DFT results

optB88-vdW//rev-vdW-DF2 predicts that the reaction Ir(hfac)(CO)2* → Ir(hfac)(CO)* + CO* on Ir(111) precovered with 5.0 O per nm² (1.61 nm² cell, hfac: hexafluoroacetylacetonate) (remark: the same calculation in rev-vdW-DF2 missed its lab check on clean surfaces' barriers) has an activation barrier relative to the adsorbed reactant of 0.41 eV, a transition-state energy referenced to the vapour-phase reactant of -2.08 eV and an E_TS(covered) − E_TS(clean), both relative to the gas phase of 0.46 eV.
RPBE//rev-vdW-DF2 gives the reaction Hf(MeCp)(CH3)* → Hf(CH3)* + (MeCp)* on Hf/N-terminated HfN(100) (remark: DFT didn't follow the whole path) an activation barrier relative to the adsorbed reactant of 2.10 eV.
r²SCAN+rVV10//rev-vdW-DF2 gives N2O* → NO* + N* on Ru(0001) precovered with 2.9 CH2CHCH2/nm² (surface cell area 1.02 nm²) (remark: the same calculation in rev-vdW-DF2 missed its lab check on clean surfaces' barriers) an activation barrier relative to the adsorbed reactant of 0.21 eV, a reverse activation barrier from the separately adsorbed products of 2.32 eV and a transition-state energy referenced to the vapour-phase reactant of -1.60 eV.
optB88-vdW//rev-vdW-DF2 predicts that the reaction HI* → H* + I* on Rh(111) precovered with 3.0 CH2CHCH2 per nm² (1.01 nm² cell) (remark: the same calculation in rev-vdW-DF2 missed its lab check on clean surfaces' barriers; an adsorbed state may be short-lived; the saddle is mainly another motion than the bond's breaking) has an activation barrier relative to the adsorbed reactant of 0.08 eV.
rev-vdW-DF2 gives the reaction Mo(PhEt)2* → Mo(PhEt)* + PhEt* on Mo(321) (PhEt: ethylbenzene) (remark: this method missed its lab check; an adsorbate's ring lies on the surface, and has nearly left its metal; the barrier may be too low, as DFT didn't follow the whole path) an activation barrier relative to the adsorbed reactant of 0.33 eV.
rev-vdW-DF2 predicts that the dissociation step *SiHN(CH3)2 → *N(CH3)2 + *SiH on the (110) facet of CoSi2 terminated by both Co and Si (remark: this method missed its lab check) has an activation barrier relative to the adsorbed reactant of 0.51 eV.
RPBE//rev-vdW-DF2 gives cleavage of the ring–SiI bond in cyclo[CH(SiI)CHCHCHCH]*, giving (Cp)* and SiI*, on the (110) face of the tetragonal phase of MoSi2 terminated by Mo/Si (remark: the saddle has no imaginary mode on a rigid slab; the barrier may be too low, as DFT didn't follow the whole path; a much lower path may exist) an activation barrier relative to the adsorbed reactant of 0.76 eV.
r²SCAN+rVV10//rev-vdW-DF2 predicts that the reaction Al(EtCp)(CH3)* → Al(EtCp)* + CH3* on Al-terminated Ni2Al3(10-11) (remark: the same calculation in rev-vdW-DF2 missed its lab check; an adsorbate's ring lies on the surface, and has nearly left its metal; the barrier may be too low, as DFT didn't follow the whole path) has an activation barrier relative to the adsorbed reactant of 0.35 eV.
rev-vdW-DF2 gives the reaction AlH3(N(CH3)3)* → AlH2(N(CH3)3)* + H* on Al-terminated θ-CuAl2(001) precovered with 1.1 hfac per nm² (1.83 nm² cell, hfac: hexafluoroacetylacetonate) (remark: this method missed its lab check on clean surfaces' barriers) an activation barrier relative to the adsorbed reactant of 0.39 eV and a transition-state energy referenced to the vapour-phase reactant of -1.55 eV.
r²SCAN+rVV10//rev-vdW-DF2 predicts that the reaction Al(EtCp)(CH3)2* → Al(EtCp)(CH3)* + CH3* on Al-terminated NiAl(100) (remark: the same calculation in rev-vdW-DF2 missed its lab check; an adsorbate's ring lies on the surface, and has nearly left its metal) has an activation barrier relative to the adsorbed reactant of 0.52 eV.